DFT results

formula; system; functional; remark; result
InGaZnO4 (amorphous); "Zn atom (bonded to 4 O; 3.95 Å from the defect) at an O vacancy holding one H (charge +1; as H on metal; the missing O was bonded to 2 Ga and 1 Zn; nearest metals Zn at 2.2 Å, Ga at 2.2 Å, Ga at 2.4 Å, Zn at 2.8 Å and Ga at 3.2 Å)"; r²SCAN; "such values missed their lab check; a learned potential made the glass"; "⁶⁷Zn NQCC (C_Q) -23.8 MHz; electric field gradient asymmetry parameter 0.74"
adsorbate-free Si(100) with buckled Si-Si dimers in a p(2×2) arrangement; "surface Si atom (bonded to 3 Si, and to N of the adsorbate; 0.2 Å below the adsorbate-free surface's top heavy atom) beside reacted SiMe3(NHSiMe3) (split into C3H9Si (on Si) and C3H10NSi (on Si)), surface coverage 0.85 nm⁻²"; HSE06 ΔSCF on r2SCAN+rVV10 geometries; "its lab check passed, but had no case like this; other products may be lower"; "silicon 2p3/2 ionisation energy referred to the adsorbate-free surface's vacuum level after calibration against a single measured line 104.79 eV; Si 2p3/2 binding energy shift relative to the substrate peak 0.50 eV"
In(OH)2(H2O)-OSn(OH)3 in water; reactant state, dash marks the bond to be attacked; ωB97M-V/SMD//B3LYP-D4; -; "WBI of the In–O bond to the leaving group 0.54; intrinsic atomic orbital (IAO) charge on the In center 1.65 e; IAO charge q(O) of the leaving atom -1.06 e; E(HOMO) -10.721 eV; ε_LUMO (orbital may be diffuse) -0.364 eV"
wurtzite-structure GaN containing 8.33 at.% magnesium and 8.33 at.% titanium relative to total cations; fully relaxed, single Ga40Mg4Ti4N48 SQS; LDA; not checked against measurements; "static dielectric constant perpendicular to c at fixed strain 10.49; static dielectric tensor component ε33 at fixed strain 12.24"
hydroxylated m-ZrO2(-111) slab carrying 4.5 bridging OH per nm²; "bis(ethylcyclopentadienyl)ruthenium adsorbed on a full inhibitor layer of butylphosphonic acid (bound by BuPO3H2 + OH* → PC4H10O3* + H2O; 4.5 per nm²), less one molecule per cell,, surface cell area 1.33 nm²"; r2SCAN+rVV10; the reference layer relaxed to a lower form; "closest H···H contact between the adsorbed molecule and the inhibitor layer 2.05 Å; h(Ru) of the precursor above the uppermost heavy atom of the unperturbed layer 0.6 Å; q_Bader of the adsorbed molecule 0.02 e"
Co_6/TiN(100) (clean surface); most stable structure located, not reacted with the substrate; r2SCAN+rVV10; "this method missed its lab check; the reference is hcp Co, though this method puts fcc lower"; energy per metal atom referenced to the bulk phase of the metal 1.34 eV
wurtzite ZnO; Na_Zn center, direction-averaged, q = -1, n_def = 1e20 cm⁻³, carrier-phonon scattering not included; PBEsol (partly with r2SCAN force constants) + T-matrix and Boltzmann transport; "the same calculation in r2SCAN missed its lab check on dopants that give free carriers; the defect's scattering is probably a little low"; "lattice thermal conductivity κL at 300 K for a boundary mean free path of 20 nm 9.42 W/(m K); lattice thermal conductivity κL at 300 K for a boundary mean free path of 100 nm 17.8 W/(m K); lattice thermal conductivity κL at 300 K for a boundary mean free path of 1000 nm 28.7 W/(m K)"
breaking of the silicon–silicon bond in SiH(GeH3)(SiH3)-SiH3 (a molecular model of SiGe) by the OH⁻ ion in water; 3 additional explicit water molecules, 1 M etchant, associative mechanism; ωB97M-V/C-PCM//B3LYP-D4; "this method missed its lab check; in ωB97M-V/SMD it lies below a neighboring minimum, so is no barrier from that side"; ΔG‡ for H transfer via TS3 measured from the separated reactants at 25 °C 37.4 kJ/mol